{"formula": "low-density non-crystalline InGaZnO4 (mass density 4.75 g/cm³)", "case": "O atom (of those within 4 Å) whose 1s level changes most at an O vacancy (charge +2)", "xc": "r²SCAN with a full core hole", "remark": "such values missed their lab check; a learned potential made the glass; some sites aren't minima in HSE06; some sites include a lasting rearrangement of the glass", "mean shift of the O K-edge absorption onset for the 3 sites coordinated by 3 In and 1 Zn, relative to the same atom in the defect-free structure [eV]": -0.59, "mean shift of the O K-edge absorption onset for the 6 sites coordinated by 1 In and 2 Ga, relative to the same atom in the defect-free structure [eV]": -0.49, "mean change in the O K-edge absorption threshold of each atom on introducing the defect, over the 5 O atoms bonded to 1 In, 1 Ga and 1 Zn [eV]": 0.21, "O K-edge absorption centroid shift relative to the same atom without the defect, averaged over 36 sites [eV]": -0.08, "shift in the center of gravity of the O K-edge absorption spectrum relative to the same atom in the defect-free structure, lowest value among 36 sites [eV]": -0.57, "shift in the centre of gravity of the O K-edge absorption with respect to the same atom in the absence of the defect, maximum across 36 sites [eV]": 0.42}
{"formula": "amorphous In2O3", "case": "O atom (of a hydroxyl; neighbours In at 2.19 Å (which has 6 O), In at 2.32 Å (6 O), In at 2.43 Å (7 O); H at 0.976 Å; 0.98 Å from the defect) at interstitial H (charge +1; as a hydroxyl; nearest metals In at 2.4 Å, In at 2.7 Å, In at 2.7 Å, In at 2.8 Å and In at 2.8 Å)", "xc": "r²SCAN with half a core hole", "remark": "such values missed their lab check; a learned potential made the glass", "O K-edge XAS onset shift vs. the same atom in the defect-free structure [eV]": 2.27, "centre-of-gravity shift of the O K-edge absorption spectrum with respect to the same atom in the defect-free cell [eV]": 1.68}
{"formula": "amorphous gallium zinc oxide with an atomic Ga:Zn ratio of 1:2", "case": "O atom (neighbours Zn at 1.93 Å (which has 4 O), Zn at 1.94 Å (4 O), Zn at 1.96 Å (4 O), Zn at 2.05 Å (5 O); 2.56 Å from the defect) at an O vacancy (charge 0; the missing O was bonded to 1 Ga and 3 Zn; nearest metals Ga at 1.4 Å, Zn at 1.6 Å, Zn at 2.2 Å, Zn at 2.3 Å and Zn at 3.2 Å)", "xc": "LAK with a full core hole on r²SCAN geometries", "remark": "such values missed their lab check; a learned potential made the glass", "O K-edge XAS onset shift vs. the same atom in the defect-free structure [eV]": -0.13, "centre-of-gravity shift of the O K-edge absorption spectrum with respect to the same atom in the defect-free cell [eV]": -0.14}
{"formula": "amorphous In-Ga oxide (In:Ga = 1:1)", "case": "O atom (neighbours In at 2.22 Å (which has 5 O), In at 2.24 Å (5 O), Ga at 2.24 Å (5 O), In at 2.30 Å (5 O); 2.42 Å from the defect) at an O vacancy (charge +2; the missing O was bonded to 2 In and 1 Ga; nearest metals In at 1.9 Å, In at 2.3 Å, Ga at 2.6 Å, Ga at 3.1 Å and In at 3.2 Å)", "xc": "r²SCAN with a full core hole", "remark": "such values missed their lab check; a learned potential made the glass", "O K-edge XAS onset shift vs. the same atom in the defect-free structure [eV]": -0.07, "centre-of-gravity shift of the O K-edge absorption spectrum with respect to the same atom in the defect-free cell [eV]": -0.20}